compound & system & functional & remark & minimum removal energy over the sites sampled, any ligands coming from the surface [eV] \\
\hline
rearranged hydroxylated (OH-terminated) hexagonal La2O3(0001) surface at an adsorbed HCl coverage of 6.7 nm⁻² & removal of one surface atom as H2O(g), surface unit cell of 1.20 nm² & HSE06//r²SCAN+rVV10 & not checked against measurements; a rebuilt layer, which a real surface needn't reach; an upper bound & 1.62 \\
restructured clean β-Si3N4(0001) after a surface uptake of 6.0 HF nm⁻² & removal of one surface atom as NH3(g), surface unit cell of 1.50 nm² & RPBE//r²SCAN+rVV10 & not checked against measurements; a rebuilt layer, which a real surface needn't reach; an upper bound & 4.43 \\
H-terminated Si(111) (one H per top Si atom) with 3.5 HCl per nm² adsorbed & removal of one surface atom as SiCl2(g), surface unit cell of 1.15 nm² & RPBE//r²SCAN+rVV10 & not checked against measurements; a rebuilt layer, which a real surface needn't reach; an upper bound & 1.15 \\
diamond(111), with one H on each top C atom, after replacing 13.7 H per nm² by Cl & removal of one surface atom as CCl4(g), 0.88 nm² cell & RPBE//r²SCAN+rVV10 & not checked against measurements; an upper bound; its electronic state is in doubt; this coverage is unstable against its neighbours, or a lower structure was missed & -1.50 \\